Rb2SiH5F (100) in I4mm, 5.7 Å film by DFT-PBEsol -> ionization potential 4.3 eV
SnGeBi4Te8 in P2/m, 2D sheet, 2 layers by rVV10 -> cleavage energy 0.4 J/m²
YKTe4 in P4/nbm by hybrid DFT (HSE06) -> elastic constant C44 10.20 GPa, Poisson's ratio (Hill average) 0.246, longitudinal speed of sound in a polycrystal 3.146 km/s, transverse speed of sound in a polycrystal 1.826 km/s, elastic Debye temperature 185.6 K
C54 TiSi2 in Fddd, Mg substituting for Ti, 6.25% Mg by DFT (r2SCAN) -> lattice constant a 4.779 Å, lattice constant b 8.263 Å, lattice constant c 8.561 Å, mean distance from the doped site to its 10 nearest neighbours 2.770 Å, change in volume per atom 0.909 %